Computed values

HSE06 hybrid DFT predicts that germanium on the aluminum site neighboring an aluminum vacancy in corundum (Al2O3) (charge 0, spin 1, about C1 symmetry, nucleus: Al with 6 O at 1.79 to 2.04 Å, 1.94 Å from the atom with the most spin, mean of 2 alike) (remark: the ground state is unsure; the isotropic part lacks core polarization) has a principal ²⁷Al hyperfine coupling of smallest magnitude of -6.61 MHz, an intermediate-magnitude principal value of the ²⁷Al hyperfine tensor of -8.53 MHz and an aluminum-27 A-tensor principal value with the largest magnitude of -8.75 MHz.

HSE06 hybrid DFT gives an aluminum vacancy neighboring the hydrogen interstitial in wurtzite AlN [P63mc] (charge -1, spin 1/2, about Cs symmetry, nucleus: Al with 4 N at 1.87 to 1.93 Å, 1.87 Å from the atom with the most spin, mean of 2 alike) (remark: the isotropic part lacks core polarization) a principal ²⁷Al hyperfine coupling of smallest magnitude of -25.7 MHz, an intermediate-magnitude principal value of the ²⁷Al hyperfine tensor of -28.1 MHz and an aluminum-27 A-tensor principal value with the largest magnitude of -28.8 MHz.